Calculations on the etch step (*O)2SiF2 + SF4(g) → (*O)SiF3 + *OSF3 (SF4 breaking the Si-O back bond) on hydroxylated α-quartz SiO2(0001) (9.7 geminal silanols/nm²) (1.44 nm² supercell) with transition-state theory on HSE06-D3(BJ)//r2SCAN+rVV10 with a CCSD(T) cluster correction (remark: r2SCAN+rVV10 missed its lab check on barriers) yield a log10 of the forward rate per vacant site (s⁻¹) from the gas at a reactant partial pressure of 1 Torr and 25 °C of -34.3, a log10 of the forward rate per vacant site (s⁻¹) from the gas at a reactant partial pressure of 1 Torr and 250 °C of -19.7, a log10 of the forward rate per vacant site (s⁻¹) from the gas at a reactant partial pressure of 1 Torr and 600 °C of -11.7, a log10 of the rate constant in s⁻¹ for reaction from the adsorbed state at 25 °C of -30.3, a log10 of the rate constant in s⁻¹ for reaction from the adsorbed state at 250 °C of -12.6 and a log10 of the rate constant in s⁻¹ for reaction from the adsorbed state at 600 °C of -3.2.
With transition-state theory on HSE06-D3(BJ)//r2SCAN+rVV10, we obtain for the reaction Si-H* + MoO2Cl2 → Si-MoO2Cl* + HCl (ligand exchange on a hydrogen-ended surface) on Si(111) terminated by one H atom per outermost Si atom (surface cell area 1.15 nm²) (remark: not checked against measurements) a log10 of the rate in s⁻¹ per unoccupied site for gas-phase reactant at 1 Torr crossing the barrier at 100 °C of -11.0, a log10 of the rate in s⁻¹ per unoccupied site for gas-phase reactant at 1 Torr crossing the barrier at 200 °C of -8.4, a log10 of the rate in s⁻¹ per unoccupied site for gas-phase reactant at 1 Torr crossing the barrier at 300 °C of -6.7, a log10 of the rate in s⁻¹ per unoccupied site for gas-phase reactant at 1 Torr crossing the barrier at 400 °C of -5.5, a log10 of the rate constant in s⁻¹ from the adsorbed state at 100 °C of -5.4 and a log10 of the rate constant in s⁻¹ from the adsorbed state at 200 °C of -1.6.
With transition-state theory on HSE06-D3(BJ)//r2SCAN+rVV10, we obtain for the reaction Ge2H6(g) → Ge2H5* + H* (dissociative adsorption; Ge2H5 goes to the Ge atom and H to the Si atom) at neighbouring atoms of two dimers in one row (bare Si and bare Ge) on 2×1 reconstruction of the clean Si(001) surface (surface cell area 2.36 nm²) (remark: r2SCAN+rVV10 missed its lab check on barriers) a log10 of the rate in s⁻¹ per unoccupied site for gas-phase reactant at 1 Torr crossing the barrier at 400 °C of 4.2, a log10 of the rate in s⁻¹ per unoccupied site for gas-phase reactant at 1 Torr crossing the barrier at 600 °C of 3.5, a log10 of the rate in s⁻¹ per unoccupied site for gas-phase reactant at 1 Torr crossing the barrier at 800 °C of 3.1, a log10 of the rate in s⁻¹ per unoccupied site for gas-phase reactant at 1 Torr crossing the barrier at 1000 °C of 2.8, a log10 of the rate constant in s⁻¹ from the adsorbed state at 400 °C of 9.0 and a log10 of the rate constant in s⁻¹ from the adsorbed state at 600 °C of 9.6.